{"formula": "NaTl2RuF6", "sg": "Fm-3m", "xc": "HSE06", "calculated E_gap [eV]": 2.69}
{"formula": "S7 Sn2 U2", "sg": "Imm2, #44", "xc": "HSE06", "remark": "HSE06 closes the semilocal gap, though in our runs on magnetic salts it nearly always widened so narrow a gap, so its electrons may have settled in another state", "calculated E_gap [eV]": 0.00}
{"formula": "F9 Rb1 Zn3", "sg": "P6/mmm, #191", "xc": "HSE06", "calculated E_gap [eV]": 0.00}
{"formula": "HfTiZn", "sg": "P4/nmm", "xc": "r2SCAN", "calculated E_gap [eV]": 0.00}
{"formula": "Cu1 Pd2 Sn1", "sg": "Pmmn, #59", "xc": "r2SCAN", "calculated E_gap [eV]": 0.00}
{"formula": "Cl4 Hg1 Sn1", "sg": "C2/c, #15", "xc": "HSE06", "calculated E_gap [eV]": 3.41}
{"formula": "Cs1 F6 Hg1 Rb1", "sg": "P3m1, #156", "xc": "r2SCAN", "calculated E_gap [eV]": 1.22}
{"formula": "stannite Ag₂ZnSnTe₄", "xc": "HSE06", "calculated E_gap [eV]": 0.42}
{"formula": "CsRb2Pb2Br7", "sg": "C2/m", "xc": "HSE06", "calculated E_gap [eV]": 2.60}
{"formula": "Li2 O7 P2 V1", "sg": "P1̄, #2", "xc": "HSE06", "calculated E_gap [eV]": 4.29}
{"formula": "K2 O12 Pb1 Te3", "sg": "R3̄m, #166", "xc": "r2SCAN", "calculated E_gap [eV]": 1.42}
{"formula": "Ca2Ni3CuGe4", "sg": "P-4m2", "xc": "r2SCAN", "calculated E_gap [eV]": 0.00}
{"formula": "LiNbO3", "sg": "Pbcm", "xc": "r2SCAN", "calculated E_gap [eV]": 3.32, "experiment": "LiNbO3 (trigonal, R3c): band gap = 4.2 eV (single crystal)"}
{"formula": "As2Te2O9", "sg": "Cc", "xc": "r2SCAN", "calculated E_gap [eV]": 3.58}
{"formula": "Ca3 F8 K2", "sg": "C2/m, #12", "xc": "r2SCAN", "calculated E_gap [eV]": 7.21}
{"formula": "C₁₄H₁₂AgN₃O₅", "sg": "P1̄, #2", "xc": "HSE06", "calculated E_gap [eV]": 3.35}
{"formula": "La1 O9 Pu2 Rb3", "sg": "P3m1, #156", "xc": "HSE06", "calculated E_gap [eV]": 2.52}
{"formula": "Ca1 I1 P1 Yb1", "sg": "R3m, #160", "xc": "HSE06", "calculated E_gap [eV]": 1.35}
{"formula": "C₈H₅Cl₂NO", "sg": "P2₁/c, #14", "xc": "r2SCAN+rVV10", "calculated E_gap [eV]": 2.65}
{"formula": "Bi1 Ca2 Pd9", "sg": "P4/mmm, #123", "xc": "r2SCAN", "calculated E_gap [eV]": 0.00}
{"formula": "Ag1 O8 Pu1 Sc2", "sg": "C2/m, #12", "xc": "HSE06", "calculated E_gap [eV]": 2.04}
{"formula": "Ba2 Eu1 O6 Ru1", "sg": "C2/m, #12", "xc": "HSE06", "calculated E_gap [eV]": 2.23}
{"formula": "C₇H₉LiO₉S", "sg": "P1̄, #2", "xc": "r2SCAN+rVV10", "calculated E_gap [eV]": 2.44}
{"formula": "B5 Ba2 H1 O10", "sg": "P2₁/c, #14", "xc": "HSE06", "calculated E_gap [eV]": 6.59}